## AgBi2O4 (space group P4/ncc, #130)
DFT-r2SCAN results
formation energy: -0.95 eV/atom

## Ni9Ir2Zn (0001) surface (space group P-3m1, #164)
DFT-r2SCAN results
work function: 5.08 eV

## Hf11Nb5N16 (space group I4mm, #107)
DFT-r2SCAN results
volume: 11.4 Å³/atom

## CsTa14Nb4W16S4 (space group P4/mmm, #123)
DFT-r2SCAN results
remark: the magnetic order is undecided
largest atomic moment: 0.13 μB
magnetisation: 0.02 T
size of the spin polarisation at Fermi level: 8 %
lead of parallel spins over the best other order: 0.0 meV per magnetic atom

## pentavanadium octasulfide (space group P2/m, #10)
DFT-r2SCAN results
density: 3.51 g/cm³
energy above competing phases: 47 meV/atom
cohesive energy: 4.77 eV/atom
states at Fermi level: 0.38 per eV per atom
expt.: V5S8 (C2/m): density 3.9 g/cm³ (single crystal, F2/m setting, measured density)

## Cd2SnGeN4 (space group I-4, #82)
DFT-r2SCAN results
volume: 14.3 Å³/atom

## Li3Sn7Te10 (space group P4/mmm, #123)
DFT-r2SCAN results
bulk modulus: 40 GPa

## Be2TeSe (space group Pna2_1, #33)
DD-r2SCANH with spin-orbit coupling results
excess of the least direct gap over the band gap by DD-r2SCANH: 0.03 eV